{"formula": "hydroxylated β-Ga2O3(010), with 5.8 terminal OH and 5.8 bridging OH per nm²", "case": "surface Ga atom (bonded to 5 O, and to Br of the adsorbate; 1.7 Å below the adsorbate-free surface's top heavy atom) beside reacted HBr (split into Br (on Ga) and H (on O)), coverage 0.73 per nm²", "xc": "PBEsol ΔSCF on r2SCAN+rVV10 geometries", "remark": "its lab check passed, but had no case like this; its calibration, in a metal, may not carry over; other products may be lower", "Ga 2p3/2 core ionization energy (relative to the vacuum level of the surface with no adsorbate, calibrated using one experimental peak) [eV]": 1122.25}